Simulation summary

| Crystal | Symmetry | System | Theory | Remark | Result | expt. |
|---|---|---|---|---|---|---|
| Ag3GeMg4 (11-20) | R-3m | 11.6 Å slab | PBEsol | - | surface energy per unit area 0.8 J m⁻² | - |
| Mg2S3SeZn2 | R3m | In substitutional on Zn (InZn) (next to 4 S), substitution level 1/8 | HISS | doubtful | theoretical largest gap near EF 2.345 eV; total magnetization of the cell 0.500 Bohr magnetons; max. atomic spin moment ms 0.124 Bohr magnetons | - |
| MgTi3O6 | - | (11-20) film, about 8 Å thick (on the ordered crystal's own axes), with Se for the outermost O | HSE06 | - | theoretical energy band gap 0.9 eV | - |
| BiSb3Te6 | Imm2 | - | SCAN+rVV10 | - | D(E) averaged from about 0.2 eV below to about 0.2 eV above EF 0.645 states/eV per atom | - |
| Pb2Se3Sn2Te | Pmmm | Bi substitutional on Sn (BiSn), substitution level 1/8 | PBEsol | doubtful | ΔE_sub 0.5 eV | - |
| BPt3 | P6_322 | P substitutional on B (PB), substitution level 1/6 | HSE06 | - | D(E) averaged from about 0.4 eV below to about 0.4 eV above EF 0.291 states/eV per atom | - |
| AgAlSc4Zn2 | R-3m | - | PBEsol | - | D(E) averaged from about 0.2 eV below to about 0.2 eV above EF 0.766 states/eV per atom; arithmetic mean of the Voigt and Reuss shear moduli 42.73 GPa; polycrystalline Young's modulus (Hill) 109.8 GPa; elastic stiffness c11 160.0 GPa; elastic stiffness c12 54.68 GPa; elastic stiffness c13 38.70 GPa | - |
| WMoSi3C5 | R3m | B substituting for C (next to 1 Mo and 3 Si), 1 in 20 | HSE06 | - | D(E) averaged from about 0.4 eV below to about 0.4 eV above EF 0.252 states/eV per atom | - |
| Na4Se4Sn (0 0 1) | P-42_1c | 10.9 Å slab | r²SCAN | - | surface energy per unit area 0.4 J m⁻² | - |
| In2AlP3 | Cmc21 | (110) surface, 11.9 Å film | HSE06 | - | theoretical lowest direct bandgap 2.375 eV | - |
| Pd8ON15 | P1 | far pair | LDA | doubtful: it includes the strain energy of another functional's geometry | pair association energy (negative favors association) 0.082 eV | - |
| Ni2Zn2Ge | P-3m1 | (10-10) surface, 3.4 Å film | BEEF-vdW | - | D(E) averaged from about 0.2 eV below to about 0.2 eV above EF 0.544 states/eV per atom | - |
| Au4Ca5Ge (1 1 0) | P4/mmm | 7.5 Å slab | r2SCAN+SOC | - | D(E) averaged from about 0.2 eV below to about 0.2 eV above EF 0.504 states/eV per atom | - |
| Pb5SSe4 (0 0 1) | I4/m | 12.1 Å slab | PBEsol | - | electron affinity 3.5 eV | - |
| NiAs-type barium oxide (10-10) | P6_3/mmc | 6.5 Å slab | r²SCAN | - | ionization potential (IP) 2.0 eV | BaO (Fm-3m): ionisation energy 5 eV (photoemission threshold) |
| AlBP2 | Pmn21 | (100) surface, 5.2 Å film | HSE06 | - | ionization potential (IP) 6.0 eV | - |
| GeILa | P-3m1 | neutral vacant Ge site (VGe), 24-atom host supercell | r2SCAN-L | doubtful | D(E) averaged from about 0.4 eV below to about 0.4 eV above EF 0.337 states/eV per atom | - |
| Cu5Ga7Sc | Cm | Si substitutional on Ga (SiGa) (next to 4 Cu, 9 Ga and 1 Sc), substitution level 1/14 | PET-MAD-S 1.6 (machine-learned potential) | - | ΔE_sub 0.5 eV | - |
| NiPt6Zn2 (0 1 0) | Fmmm | 11.2 Å slab | r²SCAN | doubtful | work function 5.5 eV | - |
| EuI4La | C2/c | Hf substitutional on Eu (HfEu), substitution level 1/4 | PBEsol | - | electron spin polarization in an energy window around EF 33.35 %; total magnetization of the cell 22.95 Bohr magnetons; max. atomic spin moment ms 6.934 Bohr magnetons | - |
| TaNbSn | I4mm | neutral Nb vacancy, 27-atom cell, from the pure elements | PBEsol | - | defect formation energy 2.5 eV | - |
| Au2CaMg (1 1 0) | P4/mmm | 9.7 Å slab | PBEsol | doubtful | D(E) averaged from about 0.2 eV below to about 0.2 eV above EF 0.381 states/eV per atom | - |
| CoSiTa4 (1 0 1) | P4/mcc | 7.7 Å slab | r²SCAN | - | D(E) averaged from about 0.2 eV below to about 0.2 eV above EF 0.846 states/eV per atom | - |
| Al2CO (aluminum monoxycarbide) | I-42d | neutral interstitial H (H_i), 32-atom host supercell | r²SCAN | - | maximum atomic displacement in the host lattice 0.162 Å | - |